Crystal & Case & Functional & Remark & Segregation energy from a substitutional site in bulk RhAl (negative if bound) [eV] \\
\hline
magnesium atom replacing aluminum at the Σ3 [1-10](112) symmetric tilt grain boundary in RhAl of CsCl type & segregation site: most compressed Al, boundary area per solute atom = 0.87 nm² & r2SCAN meta-GGA & not checked against measurements & 0.17 \\